MgF2 (110) surface, top Mg atom (originally bonded to 5 F) carrying 1 acnac (the surface has 1 F fewer; acnac = 4-iminopent-2-en-2-olate), 1.58 nm² surface cell; r2SCAN+rVV10; Bader charge q of the magnesium atom 1.79 e; total ligand charge by Bader partitioning -0.84 e; outward displacement of the Mg atom 0.16 Å; shortest Mg–surface bond length 2.00 Å; number of remaining Mg–surface bonds 5
clean GaSb(110) surface, reaction Mg (adatom) + Ga (top layer) → Mg (top layer) + Ga (adatom) (incorporation of an adatom), 1.58 nm² surface cell; r2SCAN+rVV10 (remark: includes a rearrangement of the surface); q_Bader(Mg adatom) 1.33 e
cubic ordered In0.25Al0.75As (P-43m, no. 215), Mg atom occupying an Al lattice site, ordered alloy; r2SCAN; Q_Bader(Mg), q = 0 1.59 e; Q_Bader(Mg), q = -1 1.60 e